First-principles data

With PBEsol+DMFT, we obtain for intermetallic LaNiAl (space group C2/m) a theoretical band gap of 0.00 eV. Experiment gives LaNiAl (phase not stated) a band gap of 0 eV (a metal, no gap). With DD-RSH-CAM, we obtain for BeCd2ZnS4 (space group R3m) a theoretical band gap of 3.13 eV.